Simulation summary

- CdZnSiGeAs4 in I-4, no. 82: DFT-HSE06 conduction-band effective mass 0.07 m0
- KHgS in C2/m, no. 12: DFT-PBEsol conduction-band effective mass 0.34 m0
- Ca2MnRe3O16 in Cm, no. 8: GAM (remark: doubtful) conduction-band effective mass 7.56 m0
- SrPdF6 in R-3m, no. 166: TASK (remark: doubtful) conduction-band effective mass 1.94 m0
- Y2CBr2 in R-3m, no. 166, free-standing 2D crystal, 3 ML: rVV10 conduction-band effective mass 0.35 m0
- CdAl4As4Se in Cm: TM (remark: doubtful) conduction-band effective mass 0.34 m0
- SnGe2SiSeS7 in P1: DFT-r2SCAN conduction-band effective mass 1.04 m0
- Cs2KHSe2O8 in C2/m, no. 12: LAK conduction-band effective mass 0.50 m0
- Cd2Zn2Hg2S3Se3 in Cm: DFT-PBEsol (remark: doubtful: the gap is so narrow that the bands may be inverted) conduction-band effective mass 0.04 m0
- Mo2S3Te in C2/m, no. 12, free-standing 2D crystal, 3 ML: rVV10 (remark: doubtful) conduction-band effective mass 0.68 m0
- PbO in Pnma, sheet, 4 layers: r2SCAN+rVV10 (remark: doubtful) conduction-band effective mass 0.27 m0
- Cd8Te3Se4S in P3m1: DFT-PBEsol conduction-band effective mass 0.05 m0
- BaSnS3 in C2/m, no. 12: mBJ conduction-band effective mass 0.50 m0
- Sr5PbTe6 in P-31m, no. 162: DFT-r2SCAN conduction-band effective mass 0.81 m0
- InSbO3 in R-3, sheet, 3 layers: rev-vdW-DF2 conduction-band effective mass 2.61 m0
- BaYCuSe3 in P21/m: DFT-PBEsol conduction-band effective mass 0.47 m0
- BaMgBiH in P4/nmm, no. 129: r2SCAN+D3(BJ) (remark: doubtful) conduction-band effective mass 0.33 m0
- GaAlSTe2 in Cc, no. 9: DFT-PBEsol conduction-band effective mass 0.36 m0
- BaMg2S3 in Immm, no. 71: DFT-PBEsol conduction-band effective mass 0.43 m0
- ScSbS3 in P21/m: r2SCAN+rVV10 conduction-band effective mass 0.72 m0
- Cd6Te3S2Se in Cm, no. 8: DFT-r2SCAN conduction-band effective mass 0.11 m0
- Mg4ZnCd3S8 in P1, no. 1: DFT-PBEsol conduction-band effective mass 0.20 m0
- Ge2SnF8 in C2/m: vdW-DF3-opt2 conduction-band effective mass 1.25 m0
- KLi2Sb in Pmmn, no. 59: DFT-PBEsol conduction-band effective mass 0.25 m0
- Ba2In2O5 in C2/m, no. 12: DFT-r2SCAN conduction-band effective mass 0.32 m0
- W3MoS4Te4 in Cm, no. 8: DFT-HSE06 conduction-band effective mass 0.84 m0
- CdHgZn2Te3Se in Pm, no. 6: PBEsol+D3(BJ) conduction-band effective mass 0.04 m0
- MoTe2 in P-6m2, sheet, 3 layers: TASK conduction-band effective mass 0.55 m0
- BiSO in I4/mmm: HSEsol+SOC conduction-band effective mass 0.35 m0
- GaAl2AsSb2 in I-4m2, no. 119: HISS conduction-band effective mass 0.13 m0
- WMoS3Se in C2/m, sheet, 3 layers: r2SCAN+D3(BJ) conduction-band effective mass 0.48 m0
- CsKCa2Sb2 in P4mm: DFT-HSE06 (remark: doubtful) conduction-band effective mass 0.24 m0